* nickel monosilicide–silicon (001) interface, with interfacial Ge: r2SCAN with HSE06 band edges (remark: this method failed a lab check: a barrier's change on adding atoms) n-type SBH 0.560 eV, p-type SBH 0.559 eV